Compound & Symmetry & System & Method & Remark & Result \\
\hline
a free-standing (101) film of 8 cation layers cut from polar orthorhombic (Pca21) HfO2 & - & polar axis c, with 2 × (F⁻ added on the positive face and O replaced by F on the negative face) per 36 Å² cell & r²SCAN+rVV10 & not checked against measurements; includes the effect of the field from its faces' net charge; it may have no barrier to the lower form; only metastable & E_rel with respect to the lowest minimum located for this film 32 meV per cation \\
fourth transition state (TS4) of HF2⁻ attack on the Ta-O bond of the Ta2O5 model cluster TaO(OH)2-OTaO(OH)2 in water & - & 4 further explicit waters, etchant at 1 mol/L, a path on which the metal first binds the new group; at this point: Ta-O breaks & ωB97M-V/SMD//B3LYP-D4 & - & Ta-O Wiberg bond order (bond to the leaving group) 0.04; intrinsic atomic orbital (IAO) charge on the Ta center 1.99 e; IAO partial charge of the leaving oxygen atom -0.79 e \\
MgZnO2 (Pmc2₁) with Ga replacing 3.12% of the Zn atoms, a dopant density of 6.6×10²⁰ cm⁻³ & - & ordered-alloy model without spin-orbit coupling, periodic arrangement of neutral dopant atoms, undoped bulk r2SCAN cell dimensions & TASK on r²SCAN geometries & the same calculation in HSE06 missed its lab check & calculated E_g(doped) − E_g(undoped), taken between host-like band edges -0.098 eV \\
(Ta, N)-codoped Pbcn Hf0.5Zr0.5O2 with 12.5% of the cations replaced by Ta and 6.25% of the anions by N & - & relaxed lattice parameters and positions (zero stress), one Hf14Zr14Ta4O60N4 SQS, no configurational averaging & DFT (PBEsol) & not checked against measurements & shortest pseudocubic lattice parameter 4.934 angstrom; b_pc (a_pc ≤ b_pc ≤ c_pc) 5.172 angstrom; longest pseudocubic lattice constant 5.674 angstrom \\
amorphous In-Ga-Zn-O (In:Ga:Zn = 4:1:1) & - & O atom (bonded to 2 In and 1 Ga; 3.31 Å from the defect) at an O vacancy with one H 3.7 Å away (charge -1; as H on metal; the missing O was bonded to 4 In; the metals nearest to the vacant site are Ga at 1.7 Å, In at 1.7 Å, In at 1.8 Å, In at 3.2 Å and Zn at 3.6 Å) & r2SCAN meta-GGA & not checked against measurements; a learned potential made the glass; it may ionize in a larger cell; metals trap two of the electrons, and in HSE06 such forms are almost never as stable as charge +1; without the cell's charged background, about 0.2 eV higher per unit of positive charge; with the core hole its sign may differ & initial-state ΔBE(O 1s) vs. the O mean in the defect-free film 0.11 eV; O 1s BE shift (initial state only, same atom, defective minus pristine) -0.06 eV \\
tungsten mononitride & Pm-3m, no. 221 & diffusion of interstitial sodium & r2SCAN meta-GGA & - & Bader charge of Na in the lowest-energy configuration 0.80 e; Na magnetic moment in the lowest-energy configuration 0 Bohr magnetons; ground-state relaxation volume 5.5 Å3; minimum Na-N distance in the ground state 2.12 angstrom \\
clean NiSi(010) surface (indexed in Pnma with b as the shortest axis) & - & O atom (bonded to C and Al, and to Si of the surface) of intact adsorbed AlMe2(OiPr), θ = 0.44 nm⁻² & RPBE ΔSCF on r²SCAN+rVV10 geometries & not checked against measurements; the thin slab distorts; the surface is metastable, as it has a lower form; at best metastable, as a reacted form is lower & core-level O 1s binding-energy shift (relative to O bonded to C and Al in gaseous AlMe2(OiPr), after adding the adsorbate-free surface's work function) 0.37 eV \\
bare Ir(111) surface & - & band of the Si-H stretch of SiH bonded to Cl and two Ir (one mode per cell) at the reacting site before the step SiH2Cl* → SiH2* + Cl* (earlier: SiH2Cl2 dissociates at its bond to Cl), cell area 1.0 nm² & DFT (PBEsol) & not checked against measurements; one H had left the Si atom beforehand, which the equation doesn't show & per-cell infrared absorption intensity for light polarized normal to the surface 15 km/mol \\
zinc-blende SiGe & - & nickel-for-silicon substitution, an ordered alloy, charge -1, spin 1/2, about Cs symmetry, nucleus: Si with 4 Ge at 2.39 to 2.41 Å, 3.94 Å from the atom with the most spin, mean of 2 alike & HSE06 hybrid DFT & not the lowest state that a search found; not HSE06's ground state & N↑ − N↓ in the atom's Voronoi cell 0.029 electrons; l = 0 projected spin population in the atom's PAW sphere 0.003 electrons; p-projected spin magnetization within the atom's PAW sphere 0.007 electrons; integrated d spin density inside the atomic PAW sphere 0.001 electrons \\
a free-standing (-111) film of 6 cation layers cut from monoclinic (P21/c) ZrO2 & - & with 2 H2O taken up on each face, doped with 1 Sr for Zr and 1 O vacancy per 44 Å² cell, dopants in the outermost cation layer & r²SCAN on r²SCAN+rVV10 geometries & the same calculation in r2SCAN+rVV10 missed its lab check; includes a lasting rearrangement of the host & Sr segregation energy relative to the central layer of the film, negative for favorable segregation -2.061 eV per Sr \\
bare Au(111) & - & band of the antisymmetric deformation of CH3 bonded to Si (mixed with the umbrella of CH3 bonded to N; 7 modes per cell) at the reacting site after the step SiMe3(NMe2) → SiMe3* + NMe2*, 1.2 nm² cell & rev-vdW-DF2 & not checked against measurements; the real surface's full reconstruction is left out; the product may have lower forms & per-cell infrared absorption intensity for light polarized normal to the surface 3.2 km/mol \\
amorphous Ga-Zn oxide (Ga:Zn = 5:1) & - & O atom (bonded to 3 Ga at 1.86 to 1.94 Å), defect-free, quenched sample 3 & HSE06 on r²SCAN geometries & such values missed their lab check; a learned potential made the glass; the sign means little, as η is near 1 & oxygen-17 quadrupolar coupling C_Q 5.31 MHz \\